Computed values

crystal	case	functional	remark	segregation energy from the film's middle (negative if favorable) [eV per Sr]
a free-standing (101) film of 6 cation layers cut from tetragonal (P42/nmc) Hf0.5Zr0.5O2	indexed on a 3.6 × 3.6 × 5.2 Å cell, Hf and Zr in alternate planes, with 2 H2O taken up on each face, doped with 1 Sr for Hf and 1 O vacancy per 45 Å² cell, dopants in the outermost cation layer at the face with the higher vacuum level before doping	LDA on r2SCAN+rVV10 geometries	the same calculation in r2SCAN+rVV10 missed its lab check	-1.202